Simulation summary

RPBE//rev-vdW-DF2 run on CH3O* dissociation to HCHO* + H* at the (110) surface of molybdenum (remark: not checked against measurements) finished: reaction energy relative to isolated adsorbed species, without coadsorbate interactions = -0.08 eV
RPBE//rev-vdW-DF2 run on Me-amd* + SiH* formation from SiHN(C(CH3)(NCH3))(CH3)* on a (10-15)-oriented Ru surface, Me-amd: N,N'-dimethylacetamidinate (remark: not checked against measurements) finished: reaction energy relative to isolated adsorbed species, without coadsorbate interactions = -0.96 eV
r2SCAN on r2SCAN+rVV10 geometries run on glassy SiO2, reaction Si-O + NH3 → Si-NH2 + H-O of one molecule with one Si-O bond, breaking one 1.63 Å bond, chosen for its low saddle-point energy, between an attacked Si with 4 O ligands and a leaving O linking 2 Si at an angle of 143° (remark: the same calculation in r2SCAN+rVV10 missed its lab check on reaction energies; a learned potential made the glass) finished: ΔEr with respect to the isolated gas molecule and the empty glass host (exothermic if < 0) = -0.15 eV